BLYP predicts that the (110) LaHS₂ surface (space group P2₁/m, monoclinic) (10.1 Å thick film) has a computed energy band gap of 2.5 eV.